Calculated properties

(001)-oriented Ba₂InAs₂F surface in I-42d by r²SCAN+rVV10 -> valence band maximum below the vacuum level 3.53 eV
KSnP in P6₃mc by r²SCAN+rVV10 -> theoretical density 3.60 g/cm³, cohesive energy 3.11 eV/atom
Sr4Zr3Ti3O16 in I-4m2 by r2SCAN -> calculated bandgap 2.15 eV
(0001)-oriented NaY₇Ag₂Si₆As₄ surface in R3m by r2SCAN -> surface energy γ 1.27 J m-2
(001)-oriented HfAs₂O₅ surface in Pbcn by r2SCAN -> valence band maximum below the vacuum level 6.13 eV
K2MgAu9 in P-6m2, (10-10) surface by RPBE (remark: on the KAu side of (10−10), next to Au, K and Mg) -> activation barrier E_a for O₂(ads) dissociation calculated with the RPBE functional 0.10 eV, final-state energy E_FS for O₂ dissociation (adjacent fragments, RPBE) -2.61 eV
scandium pyrogermanate (Sc₂Ge₂O₇) in Fd-3m by r2SCAN -> volume per atom 10.1 Å³/atom
BaTi₆Tc₄Bi₂ in P4/mmm by r2SCAN -> volume per atom 20.4 Å³/atom
ZnNiP₂S₆ in P2₁ by r²SCAN+rVV10 -> sliding barrier ΔE_slide 1.18 meV Å⁻²
(11-20)-oriented Lu₃Pd₄ surface in R-3 by r²SCAN+rVV10 -> work function φ 4.05 eV
CuNb₇S₁₆ in P2/c by r²SCAN+rVV10 -> volume per atom 19.3 Å³/atom
Ga₃Zr₈Si₅Te₈ in P-4m2 by r2SCAN -> total DOS at the Fermi energy 0.308 per eV per atom
Pb2SeS in Amm2 by r²SCAN+rVV10 -> magnetic moment 0.00 μB per atom
barium metatantalate (BaTa₂O₆) in Fm-3m, (100) slab by r2SCAN (remark: may be polar) -> surface energy γ 1.06 J m-2
SrNi₂B₂C in I4/mmm by r2SCAN -> ΔE_f -0.27 eV/atom
Mg₃HfSn₄I₁₈ in P3 by HSE06 -> calculated bandgap 2.56 eV
Sc2GaAlTe6 in Cm by r2SCAN -> theoretical density 5.05 g/cm³, energy above the lowest-energy combination of other phases 83 meV/atom, cohesive energy 3.71 eV/atom
Y2IrGe6 in Cmce, (112) surface by r2SCAN -> surface energy γ 1.22 J m-2
BaAl₂C₂ in P-3m1 by r²SCANh -> calculated minimum vertical gap between the valence and conduction bands 0.86 eV, calculated E_g^SOC 0.40 eV, theoretical density 4.70 g/cm³, energy above the lowest-energy combination of other phases 144 meV/atom
(10-11)-oriented MgPt₃ surface in P6₃/mmc by r2SCAN -> surface energy γ 1.71 J m-2
Ca3N2 in P-1 by r2SCAN -> magnetic moment 0.00 μB per atom
Co₄Ni₄PtAl in Cmmm by r2SCAN -> volume per atom 11.4 Å³/atom
KLa4AlTiTa4O20 in P-1 by r2SCAN -> compression modulus 43 GPa
Cu₂AlO₄ in Fd-3m by r2SCAN -> maximum on-site magnetic moment 0.89 Bohr magnetons, magnetization 0.52 T, absolute DOS spin polarization at E_F 100 %
Zr3NbMoMnGe3 in Immm, double counting: fixed, kelvin: 1200 by r²SCAN+DMFT at 1200 K with a fixed double counting, paramagnetic -> PM-state E_gap (DMFT) 0.0 eV, largest persistent on-site moment along one axis in the paramagnetic DMFT solution 2.59 Bohr magnetons, maximum DMFT instantaneous local moment √⟨m_z²⟩ 3.00 Bohr magnetons
CsCdZn₃Ga₃Al₂Te₃Se₉ in P1 by derived from HSE06, and from the study of doping limits (r²SCAN+rVV10, against HSE06's band edges) -> separation of the n-type and p-type Fermi-level pinning energies 0.52 eV
K₅Tl₃O in Immm by r²SCAN+rVV10 -> shear modulus μ 7 GPa, Young's modulus E 18 GPa
Bi₂Mg₅NiO₉ in Aem2 by r²SCAN+U -> compression modulus 106 GPa
6H-boron nitride by r²SCAN+rVV10 -> compression modulus 395 GPa; vs experiment: BN (cubic, F-43m): bulk modulus 400 GPa
Ti₄GaC₃Te in R3m by r2SCAN -> volume per atom 13.5 Å³/atom
ordered Ta₁.₅Nb₀.₅Si in Fmm2 by r2SCAN -> theoretical density 11.91 g/cm³, energy above the lowest-energy combination of other phases 14 meV/atom, cohesive energy 7.22 eV/atom, total DOS at the Fermi energy 0.49 per eV per atom
Li2Mo2O7 in P-1 by HSE06 -> calculated bandgap 4.03 eV